When BaSrHfSnO6 in R-3m, no. 166 (2 + 2 superlattice) is calculated with DFT-r2SCAN, the mean electron effective mass is 0.40 electron masses.